DFT results

According to r2SCAN, the Ga–N complex (Ga_In–N_O) in bixbyite diindium trioxide (Ia-3, No. 206) (charge 0, C1 symmetry) has a nitrogen–gallium bond distance in the defect center of 2.008 Å and a net μ_spin of 1 μB.

At the RPBE at r2SCAN's lattice level, the N–vacancy complex (N_As–V_As) in ZB gallium monoarsenide (charge +1, C1 symmetry) (remark: the cell may be too small) shows a length of the shortest N–Ga bond at the defect center in a supercell of 64 lattice sites with single-k-point sampling of 1.980 Å.